Simulation summary

Within r²SCAN, tetragonal ordered SrIr2Sn0.5Ge1.5 (P-4m2) is found to have a Sr 4d projected DOS at the Fermi level (states/eV per Sr atom) of 0.34, an Ir 5d projected DOS at the Fermi level (states/eV per Ir atom) of 0.42, a Sn 5s projected DOS at the Fermi level (states/eV per Sn atom) of 0.057, a Sn 5p projected DOS at the Fermi level (states/eV per Sn atom) of 0.40, a Ge 4s projected DOS at the Fermi level (states/eV per Ge atom) of 0.048 and a Ge 4p projected DOS at the Fermi level (states/eV per Ge atom) of 0.30.
Within r2SCAN+rVV10, monoclinic Bi2Sc4AsTe (P2/m) is found to have a Te 5p projected DOS at the Fermi level (states/eV per Te atom) of 0.050.
cubic GaAuMgSc (F-43m) was studied in r²SCAN, where its nearest-neighbour bond length d(Mg–Au) equals 2.87 Å, its nearest-neighbour bond length d(Sc–Au) equals 2.87 Å and its nearest-neighbour bond length d(Sc–Ga) equals 2.87 Å.
La6PtSn2 (P-62m) was studied in r²SCAN, where its E_form equals -0.8 eV/atom.
Within r2SCAN+rVV10 shifted to the HSE06 gap, HfSe3 (P21/m) is found to have a calculated absorption onset energy minus bandgap of 0.63 eV, an energy at which direct absorption first reaches 10 per micrometre of 2.21 eV, an absorption coefficient at 589 nm from direct transitions of 6.3 per μm and an ideal solar cell efficiency for a 0.5 μm thick absorber with direct absorption only of 15.8 %.
orthorhombic SnGa6Mg (Amm2) was studied in r²SCAN, where its DOS at EF with SOC equals 0.36 per eV per atom.
triclinic MnCa2SbO6 (P-1) was studied in r2SCAN+U, where its elastic stiffness C44 equals 101 GPa, its elastic stiffness C55 equals 84.6 GPa, its elastic stiffness C66 equals 67.4 GPa, its elastic stiffness C14 equals 4.7 GPa, its elastic stiffness C15 equals -9.9 GPa and its elastic stiffness C16 equals -25.6 GPa.
CsYbCoO3 (Cmcm) was studied in r2SCAN+U, where its absolute value of the nuclear quadrupole coupling constant of cobalt equals 96.9 MHz and its position of the highest-frequency peak in the cobalt NQR spectrum equals 20.5 MHz.
C11H10Cl4N2Pd (P-1) was studied in r2SCAN+rVV10, where its convex hull distance ΔE_hull equals 242 meV atom⁻¹, its energy of cohesion equals 4.72 eV/atom and its calculated density equals 2.08 g cm⁻³.
Within r2SCAN+U+rVV10 shifted to the HSE06 gap, tetragonal MnTl2RbCl5 (I4/mcm) is found to have a refractive index perpendicular to the c axis at 589 nm of 1.99 and a refractive index for 589 nm light polarised parallel to the c-axis of 1.95.
Within r²SCAN, orthorhombic Al2PtPd2 (Cmc21) is found to have an average atomic basin volume of palladium from Bader analysis of 19.2 Å^3, an average atomic basin volume of platinum from Bader analysis of 23.0 Å^3 and an average atomic basin volume of aluminum from Bader analysis of 6.0 Å^3.
orthorhombic In3La4Ge (Pmm2) was studied in r²SCAN, where its DOS at the Fermi level equals 0.51 per eV per atom.